Computed values

Formula & Space group & Case & Theory & Remark & Result \\
\hline
reaction Ni(CH2CHCH2)(Cp)* + H* → Ni(CH2CHCH2)* + CpH* on Ni/Si-terminated NiSi(111) & - & - & harmonic transition-state theory on optB88-vdW//rev-vdW-DF2 & the same calculation in rev-vdW-DF2 missed its lab check on barriers; the path may rise further; the barrier may be far too high, as the path may not begin at the reactant's lowest pose; only an estimate, as no saddle converged & log10 of the forward rate constant in s⁻¹ (200 °C, per site at unit coverages) -5.0; log10 of the forward rate constant in s⁻¹ (300 °C, per site at unit coverages) -1.8; log10 of the forward rate constant in s⁻¹ (400 °C, per site at unit coverages) 0.4; log10 of the backward rate constant in s⁻¹ (300 °C, per site at unit coverages) -15.7 \\
amorphous phase of In-Ga-Zn-O with 5:1:3 cation stoichiometry & - & Zn atom (bonded to 4 O at 1.90 to 2.06 Å), defect-free, quenched sample 3 & r²SCAN with semicore states & such values missed their lab check; a learned potential made the glass & quadrupole coupling C_Q of ⁶⁷Zn 28.1 MHz \\
LuZn12 & I4/mmm & r2SCAN structure & r2SCAN & - & product ρλ of resistivity and mean free path (constant mean free path, along a) 19.6 ×10⁻¹⁶ Ω m²; product ρλ of resistivity and mean free path (constant mean free path, along c) 11.0 ×10⁻¹⁶ Ω m²; product ρλ of resistivity and mean free path (constant mean free path, from the conductivity's mean over directions) 15.5 ×10⁻¹⁶ Ω m² \\
reaction IrH(PF₃)₃(a) → Ir(PF₃)₃(a) + H(a) on IrSi(011), Si termination, b < a < c axis convention & - & - & optB88-vdW//rev-vdW-DF2 & the same calculation in rev-vdW-DF2 missed its lab check & activation barrier from the adsorbed reactant 0.02 eV \\
the gas-phase dissociative electron attachment e⁻ + Ti(NHMe)4 → Ti(NHMe)3 + NHMe⁻ & - & - & ωB97M-V//ωB97X-D3(BJ) & not checked against measurements & thermochemical threshold energy at 0 K 2.97 eV \\
gaseous MoO2Cl(NEt2) & - & name: chloro(diethylamido)dioxomolybdenum & ωB97X-D3(BJ) & - & N-Mo-O angle 108 degrees; O-Mo-O angle 112 degrees \\
silver cluster (n = 4) on a monolayer MoS₂ support & - & unreacted with the surface & rev-vdW-DF2 & the same calculation in r2SCAN+rVV10 missed its lab check & energy of the heaped or upright form less the flat-lying form -0.13 eV \\
periodic (100) heterostructure of rutile-structured TiO₂ and ZrO₂ & - & 5 and 1 cation planes in turn, stress-free, space group P2, the ideal rutile cell's axes & PBEsol & the same calculation in PBEsol on the r2SCAN+rVV10 structure missed its lab check; the rutile cell can't hold a distortion that may lower it & optical permittivity along a 6.77; optical permittivity along b 6.82; optical permittivity along c 7.67 \\